First-principles data

LuO3V perovskite
functional: r²SCAN
longest Lu–neighbour distance in the first coordination sphere: 2.650 Å

Pt8Al [I4/mmm], -3% uniaxial strain along [001], other dimensions held
functional: LDA
density of states within about 0.2 eV of the Fermi energy: 0.846 states/eV per atom
strain energy Es: 15.77 meV/atom
axial stress under uniaxial loading (tensile positive): -11.89 GPa

Ba4CuO5 [#87]
functional: BEEF-vdW
computed bandgap: 0.38 eV

CuIn2MnS4 [#25]
functional: r²SCAN
density of states within about 0.4 eV of the Fermi energy: 0.361 states/eV per atom
DOS spin polarization near EF: -56.18 %
maximum local spin moment: 4.109 μ_B